DFT results

(100)-oriented SrIrSi surface [#129], thickness t = 12.2 Å by GGA-PBEsol -> specific surface energy 1.24 J/m^2